| formula | case | functional | remark | result |
|---|---|---|---|---|
| clean W(110) | full inhibitor layer of acetylacetone (enol) (bound by Hacac → C5H7O2* + ½ H2), 1.48 nm² cell, 2.7 molecules per nm² | RPBE//r²SCAN+rVV10 | r2SCAN+rVV10 missed its lab check on layers' densities and losses; this form may be reached only by further steps | average reaction energy per molecule -0.80 eV; adsorption reaction energy of the weakest-bound molecule in the layer (negative = exothermic) -0.20 eV |
| WAlB MAB phase | r2SCAN structure, axes c < a < b | HSE06 | - | specific Sharvin conductance, (111) plane 0.359 ×10¹⁵ S/m² |